Compound  Space group  Functional  ΔE_mix vs. Imm2 Al₄BSb₅ and Imm2 Al₄BAs₅ [meV atom⁻¹]
orthorhombic Al₄BSb₂As₃  Imm2  DFT-PBEsol  34.78